Within r2SCAN+rVV10, Sn2InCuSiN4 (space group P-1, #2) is found to have a calculated VBM–CBM gap of 1.07 eV.
Within r2SCAN meta-GGA, intermetallic ZrNbAl (space group P2/m, #10) is found to have a calculated VBM–CBM gap of 0.00 eV.
Within HSE06 hybrid DFT, AlGaTeSe2 (space group Cc, #9) is found to have a calculated VBM–CBM gap of 1.45 eV.
PtCs2I4Cl2 (space group C2/m, #12) was studied in r2SCAN meta-GGA, where its calculated VBM–CBM gap equals 0.92 eV.